| compound | space group | case | method | E$_{vac}$ − E$_{VBM}$ [eV] |
|---|---|---|---|---|
| (20$\bar{1}$) Ag$_{2}$Al$_{2}$TeS$_{3}$ surface | C2, no. 5 | terminated by S over Al, from the bulk band edges | r2SCAN | 6.1 |
| SrCuO$_{2}$(O$_{2}$) | P$\bar{1}$, no. 2 | (001) facet, terminated by O over O and SrO, from the bulk band edges | r2SCAN | 5.2 |
| (101) NaYGeO$_{4}$ surface | Pnma, no. 62 | terminated by a half layer of Na over 3 O, from the bulk band edges | r2SCAN | 5.5 |
| MnSb2F12 | P-1 | (001) surface, ending in F over F, F and Sb, from the bulk band edges | r2SCAN+U+rVV10 | 9.3 |